DFT results

| Compound | Symmetry | System | Functional | Remark | Surface energy per unit area [J/m2] |
|---|---|---|---|---|---|
| (11-20) rhombohedral Ti4Ru surface | R-3m | thickness t = 8.8 Å | PBEsol | - | 2.22 |
| (010) monoclinic La2PdGe2 surface | C2/m | thickness t = 8.8 Å | HSE06 | doubtful: it includes the strain energy of another functional's geometry | 1.20 |
| (010) orthorhombic Y2S3 surface | Pnma | thickness t = 7.7 Å | r2SCAN+D3(BJ) | - | 1.02 |
| (11-20) rhombohedral HgZn2S2Se surface | R3m | thickness t = 5.9 Å | HSE06 | - | 0.25 |
| Zr4WZn3 | P4/mmm | (110) surface, 11.8 Å film | r2SCAN+SOC | doubtful: it includes the strain energy of another functional's geometry | 1.92 |
| (101) tetragonal ordered Hf0.8Zr0.2Co surface | P4/mmm | thickness t = 9.2 Å | MACE-MPA-0 (machine-learned potential) | - | 2.11 |
| (001) orthorhombic Ti2Ga surface | Cmcm | thickness t = 6.8 Å | LDA | doubtful: it includes the strain energy of another functional's geometry | 2.13 |
| (10-10) trigonal Sc3As2S surface | P-3m1 | thickness t = 13.1 Å | HSE06 | doubtful: it includes the strain energy of another functional's geometry | 1.93 |
| MgSc3In | Cmcm | (110) surface, 9.1 Å film | PET-MAD-S 1.6 (machine-learned potential) | - | 1.31 |
| (110) cubic Ti2NbIn surface | Fm-3m | thickness t = 9.2 Å | HSE06 | doubtful: it includes the strain energy of another functional's geometry | 1.84 |
| (11-20) trigonal Ta2Nb2CN3 surface | P-3m1 | thickness t = 7.7 Å | HSE12 | doubtful: it includes the strain energy of another functional's geometry | 2.60 |
| (001) monoclinic HfVO4 surface | P2_1/c | thickness t = 9.7 Å | vdW-DF | doubtful: it includes the strain energy of another functional's geometry | 1.01 |